Computed values

When Ga in place of Si at the interface of Er3Si5(0001) on Si(111) (1.3×10¹⁴ per cm²) is calculated with HSE06 (remark: a nearly equal site gives another shift; the reference site may not be converged; an idealized interface; the same calculation in r2SCAN failed its lab check), the energy of segregation from the silicon interior to the interface is -1.02 eV, the segregation energy from bulk Er3Si5 is 0.11 eV and the partition energy in Er3Si5 relative to Si is -1.12 eV.

When Fd-3m YRh2(100) on Immm LiC(011) is calculated with r2SCAN+rVV10 with HSE06 band edges (remark: this method failed a lab check: a barrier's change between two metals on one substrate), the electron barrier height is 1.20 eV and the hole barrier height is 3.44 eV.

We ran HSE06 + SOC on the In0.25Al0.625Ga0.125As–AlAs0.1875P0.8125 heterointerface, strained to GaAs (001) and found that its CBO (AlAs0.1875P0.8125 relative to In0.25Al0.625Ga0.125As) is -0.513 eV, its VBO (In0.25Al0.625Ga0.125As relative to AlAs0.1875P0.8125) is 0.579 eV, its calculated band gap Eg of In0.25Al0.625Ga0.125As is 1.789 eV and its calculated band gap Eg of AlAs0.1875P0.8125 is 1.854 eV.

When Tl (0001) on top of ReB2 (10−10) is calculated with r2SCAN+rVV10, the interfacial work of separation is 2.16 J/m2, the metal–substrate work of adhesion Wa (not exceeding 2σ_metal) is 0.94 J/m2, the equilibrium contact angle is 0 degrees and the interfacial separation is 2.40 Å.

We ran r2SCAN+rVV10 on orthorhombic Sr2PdO3 (001) grown on tetragonal RbN3 (112) and found that its interfacial work of separation is 0.50 J/m2, its shortest interfacial contact distance is 2.73 Å and its interfacial dipole shift is 0.08 eV.

When tetragonal MoO2 (100) grown on orthorhombic RuAs2 (010) is calculated with r2SCAN+rVV10, the shortest interfacial contact distance is 1.80 Å and the interfacial dipole shift is 1.43 eV.

We ran r2SCAN+rVV10 on R-3m CuGaO2(01-12) on Fd-3m ZnCr2O4(100) and found that its shortest interfacial contact distance is 1.93 Å and its interfacial dipole shift is -1.35 eV.

We ran HSE06 + SOC on the InAs–Hg0.3125Zn0.6875Se0.75Te0.25 heterointerface, strained to Cd0.0625Mg0.9375Se (110) and found that its VBO (InAs relative to Hg0.3125Zn0.6875Se0.75Te0.25) is 0.428 eV, its calculated band gap Eg of InAs is 0.372 eV and its calculated band gap Eg of Hg0.3125Zn0.6875Se0.75Te0.25 is 0.986 eV.

We ran r2SCAN+rVV10 on C2/m Ni3Sn4(100) on P63/mmc Ta4AlC3(0001) and found that its interfacial work of separation is 3.58 J/m2, its shortest interfacial contact distance is 2.52 Å and its V_CPD is -0.35 eV.

When the GaN (0001)/HfW2 interface is calculated with r2SCAN, the areal energy density of the interface is -1.04 J/m2.

We ran r2SCAN+rVV10 with HSE06 band edges on Rh(111) on HfO2(111) (baddeleyite structure) and found that its electron barrier height is 2.34 eV.

When cubic GaN (110) grown on orthorhombic MgB4 (101) is calculated with r2SCAN+rVV10, the interfacial work of separation is 2.51 J/m2, the shortest interfacial contact distance is 1.55 Å and the interfacial dipole shift is 1.40 eV.

We ran dielectric-dependent PBE0 on a-Mg0.6P0.4O1.6 deposited on GaN (remark: a learned potential made the glass) and found that its calculated insulator bandgap Eg is 8.401 eV.

We ran r2SCAN+rVV10 on zircon-type NbBO4 (100) grown on cubic ZrO2 (111) and found that its interfacial work of separation is 1.14 J/m2, its shortest interfacial contact distance is 1.99 Å and its interfacial dipole shift is 0.80 eV.

When Ba0.5Pb0.5SnO3/Ba0.5Pb0.5ZrO3 on Ba0.5Pb0.5SnO3(001) is calculated with a dielectric-dependent hybrid + SOC (remark: this method failed a lab check: barrier for electrons), the CBO (Ba0.5Pb0.5ZrO3 relative to Ba0.5Pb0.5SnO3) is 1.840 eV.

When the diamond (110)/C49-TiSi2 interface is calculated with r2SCAN, the areal energy density of the interface is 3.35 J/m2.